Calculated properties

* ditantalum nitride (P3̄1m), Bi substituting for N (Bi_{N}), lowest-energy inequivalent site: optB86b-vdW on r2SCAN geometries (remark: not checked against measurements) solution energy (against bulk Bi and N2) 12.02 eV
* GaAs(110) (clean surface), etch step CH3Cl(g) → CH3 (on 1 As) + Cl (on 1 Ga) (CH3Cl breaking its C-Cl bond), supercell cross-section 1.35 nm²: transition-state theory on HSE06-D3(BJ)//r2SCAN+rVV10 (remark: not checked against measurements) log10 of the rate of crossing the barrier in s⁻¹ (from the gas at 1 Torr, per free site, 25 °C) -1.3, log10 of the rate of crossing the barrier in s⁻¹ (from the gas at 1 Torr, per free site, 250 °C) 0.1, log10 of the rate of crossing the barrier in s⁻¹ (from the gas at 1 Torr, per free site, 600 °C) 1.1, log10 of the rate constant of crossing the barrier in s⁻¹ (from the adsorbed state, 25 °C) -0.5, log10 of the rate constant of crossing the barrier in s⁻¹ (from the adsorbed state, 250 °C) 4.6, log10 of the rate constant of crossing the barrier in s⁻¹ (from the adsorbed state, 600 °C) 7.3
* Sb_Si substituent at a Si dangling-bond site with three N back-bonds near the Si₃N₄/polar-GaN interfaces, interface 2 between GaN (N face, (0001̄)) and amorphous Si₃N₄, 1.0 Å into the Si₃N₄: DFT-HSE06 (remark: one site in one model; shallow levels aren't counted) stable charge across the gap of GaN 0.00 e
* tetragonal (P42/nmc) phase of ZrO₂ doped with Nd on 6.25% of cation sites, with 1.56% of the O sites vacant for charge compensation, lattice-matched to the polar phase's (001) plane under -2% biaxial strain, own minimum-energy orientation, cation disorder from a single Zr₃₀Nd₂O₆₃ SQS: r2SCAN+rVV10 mean Bader charge of Nd 2.22 e, mean Bader charge of Zr 2.69 e, mean Bader charge of O -1.35 e